First-principles data

Task: estimate the r²SCAN+rVV10 result for a free-standing (10-10) film of 6 cation layers cut from wurtzite (P63mc) AlN (3×2 cell, bare) (remark: not checked against measurements).
Answer: surface stress along the cell's 9.30 Å edge (positive if tensile) -2.75 N/m, surface stress perpendicular to the cell's 9.30 Å edge (positive if tensile) -1.04 N/m and magnitude of the shear surface stress along the cell's 9.30 Å edge 0.00 N/m